With r2SCAN meta-GGA, we obtain for CeMnAsO(1 0 1) surface (P4/nmm) (Ce-terminated, with MnO beneath) a local magnetic moment of the topmost Ce atoms of 0.92 Bohr magnetons and a local magnetic moment of the topmost Mn atoms of 4.02 Bohr magnetons. With r²SCAN+rVV10 with HSE06 band edges, we obtain for V(Te) in Ag2SnTeS2 (Imm2) (defect formation energy minimized over growth conditions) a defect formation energy with E_F halfway between the VBM and CBM of 1.20 eV. With r²SCAN with HSE06 band edges, we obtain for Al(i) in hexagonal tungsten bronze-type AlF3 a transition level (3+/+) above E_v of 4.49 eV, a transition level (3+/+) below E_c of 5.77 eV, a donor level (+/0) above E_v of 8.49 eV and a donor level (+/0) below E_c of 1.77 eV. Calculations on H(i) in α-ZrW2O8 (defect formation energy minimized over growth conditions) with r²SCAN with HSE06 band edges yield a defect formation energy with E_F halfway between the VBM and CBM of -0.10 eV. With r²SCAN+rVV10 with HSE06 band edges, we obtain for Li(Sr) in Sr2MgSb2 (Cmc2_1) (Wyck. 4a, frac. coords. 0 0.03 0, most defect-favoring growth limit) a defect formation energy at the valence band maximum (q = +1) of 2.12 eV, a defect formation energy at the valence band maximum (q = 0) of 1.47 eV and a defect formation energy at the valence band maximum (q = -1) of 1.52 eV. Calculations on O(P) in ordered ZnSn0.5Si0.5P2 (I-4) with r²SCAN with HSE06 band edges (remark: further charges may be stable) yield a luminescence band width at room temperature for capture of a hole by the defect with charge -1 of 0.37 eV. Calculations on AgAlTeS(1 1 0) surface (I2_12_12_1) (S-terminated, with AgAl beneath, from the bulk band edges) with r²SCAN+rVV10 yield an IP of 5.68 eV. Calculations on Ga on Al's site in GaAlN2 (Pmc21) (in the growth that favours it most) with r²SCAN with HSE06 band edges yield a defect formation energy at the valence band maximum (q = 0) of 0.09 eV.